DFT results

infinite-layer CuCaO2 by r2SCAN+U+rVV10 => net spin moment 0.00 μB per atom
WNb2TiBa2O12 (P1) by r2SCAN+rVV10 => net spin moment 0.00 μB per atom
MoTaO4 (I4_1md) by r2SCAN+U => net spin moment 0.00 μB per atom
Ga2ZnHf (P4/mmm) by PBEsol => net spin moment 0.00 μB per atom
ZnCdTeS (Pmm2) by HSE06 => net spin moment 0.00 μB per atom
Cs2SiTe3 (C2/m) by r2SCAN+rVV10 => net spin moment 0.00 μB per atom
Cu3GeTaNb2O11 (C2/c) by r2SCAN => net spin moment 0.00 μB per atom
PtPdTeS (P4_22_12) by HSE06 => net spin moment 0.00 μB per atom